Calculated properties

| Crystal | Space group | expt. | Theory | Modulus of rigidity (G) [GPa] | Elastic modulus [GPa] |
|---|---|---|---|---|---|
| Ca2IrIn8 | P4/mmm | - | DFT (r2SCAN) | 33 | 82 |
| Rb3Au3Sb2 | R-3m | - | r2SCAN+rVV10 | 10 | 25 |
| Er3Co2Ge4 | C2/m | - | DFT (r2SCAN) | 62 | 155 |
| Ag2O3 | Fdd2 | - | DFT (r2SCAN) | 39 | 102 |
| Sr3OTe2 | Pnma | - | DFT (r2SCAN) | 23 | 57 |
| Heusler Co2FeGe | Fm-3m | - | DFT (PBEsol) | 78 | 207 |
| NiAl5 | I4/mcm | - | DFT (r2SCAN) | 60 | 150 |
| HfZr2C2 | C2/c | - | DFT (r2SCAN) | 117 | 285 |
| Fe8N | I4/mmm | - | DFT (r2SCAN) | 83 | 217 |
| W2C | Pbcn | W2C (Fe2N type): Young's modulus = 421 GPa | DFT (r2SCAN) | 176 | 453 |
| MnIr2 | Cmcm | - | DFT (r2SCAN) | 125 | 322 |
| Li3Cr4O8 | R-3m | - | r2SCAN+U | 71 | 179 |
| Hg2SnSe4 | I-4 | - | r2SCAN+rVV10 | 16 | 41 |
| HfTi3N | Pmn21 | - | DFT (r2SCAN) | 62 | 163 |
| MgHg3S4 | P-43m | - | r2SCAN+rVV10 | 14 | 40 |
| Rh2Cd5 | Pbam | - | DFT (r2SCAN) | 34.7 | 94 |
| Ba2SiSe3S | P2_1/m | - | r2SCAN+rVV10 | 14 | 37 |
| Co20Al3B6 | Fm-3m | - | DFT (r2SCAN) | 109 | 280 |
| CaCu5-type YNi5 | - | - | DFT (r2SCAN) | 79 | 204 |
| MgGa2GeN4 | Pmn2_1 | - | DFT (r2SCAN) | 102 | 257 |
| A15 V3Pd | Pm-3n | - | DFT (r2SCAN) | 91 | 234 |
| alpha-divanadium pentoxide | Pmmn | - | r2SCAN+U | 34.7 | 88 |
| L10 FeNi | P4/mmm | - | DFT (r2SCAN) | 83 | 219 |
| LaThN2 | R-3m | - | DFT (r2SCAN) | 80 | 204 |